Simulation summary

Crystal	Space group	Functional	Density of states at the Fermi energy [per eV per atom]
LaYScMg	F-43m	r²SCAN	1.27